Calculated properties

## tetragonal MgMoIr$_2$ (No. 123), Ru$_\text{Ir}$ defect, 1-in-16 replacement
DFT-PBEsol results
ΔE$_{sub}$: 0.78 eV

## tetragonal AuO (No. 88), S$_\text{O}$ defect, 1-in-16 replacement
DFT-HSE06 results
ΔE$_{sub}$: 0.10 eV

## trigonal SrBi$_2$O$_6$ (No. 162), Ru$_\text{Bi}$ defect, 1-in-6 replacement
AM05 results
ΔE$_{sub}$: -0.20 eV

## Nb$_2$WS$_4$Se$_2$, Sb$_\text{Se}$ defect in a sheet, 1-in-8 replacement
DFT-PBEsol results
ΔE$_{sub}$: 1.60 eV

## AlB2-type scandium diboride, Zn$_\text{Sc}$ defect, 1-in-8 replacement
DFT-HSE06 results
ΔE$_{sub}$: 3.62 eV

## monoclinic Ra$_2$CaBi$_2$ (No. 9), Sr$_\text{Ra}$ defect (5-fold site), 1-in-12 replacement
DFT-r2SCAN results
ΔE$_{sub}$: 0.20 eV

## hexagonal Ni$_2$InBi (No. 187), Sb$_\text{Bi}$ defect (site 1 of 2), 1-in-9 replacement
r2SCAN+SOC results
remark: doubtful: it includes the strain energy of another functional's geometry
ΔE$_{sub}$: -0.84 eV

## alpha′-aluminum hydride, Ge$_\text{Al}$ defect (site 1 of 2), 1-in-18 replacement
DFT-r2SCAN results
ΔE$_{sub}$: 3.16 eV

## D022 vanadium trialuminide, Ga$_\text{V}$ defect, 1-in-9 replacement
DFT-PBEsol results
ΔE$_{sub}$: 2.33 eV

## ferroelectric lithium tantalate, Si$_\text{O}$ defect, 1-in-24 replacement
DFT-PBEsol results
ΔE$_{sub}$: 8.87 eV

## monoclinic Cd$_4$HgO$_5$ (No. 12), Cl$_\text{O}$ defect (next to 6 Cd), 1-in-15 replacement
DFT (LDA) results
remark: doubtful: it includes the strain energy of another functional's geometry
ΔE$_{sub}$: 0.96 eV

## cubic inverse perovskite Ca$_3$GeO, Ta$_\text{Ca}$ defect, 1-in-24 replacement
r2SCAN+D3(BJ)-ATM results
ΔE$_{sub}$: 3.96 eV

## trigonal HfPtS$_2$Se$_2$ (No. 164), I$_\text{Se}$ defect, 1-in-8 replacement
MS0 results
remark: doubtful: it includes the strain energy of another functional's geometry
ΔE$_{sub}$: 1.21 eV

## tetragonal Ru$_2$Al$_3$ (No. 139), Sb$_\text{Ru}$ defect, 1-in-10 replacement
DFT-r2SCAN results
ΔE$_{sub}$: 3.63 eV

## rhombohedral AgNCO (No. 148), As$_\text{N}$ defect, 1-in-12 replacement
DFT-HSE06 results
ΔE$_{sub}$: 2.17 eV

## monoclinic HgZn$_2$Te$_3$ (No. 8), Cl$_\text{Te}$ defect (site 1 of 6), 1-in-18 replacement
r2SCAN+SOC results
remark: doubtful: it includes the strain energy of another functional's geometry
ΔE$_{sub}$: 0.14 eV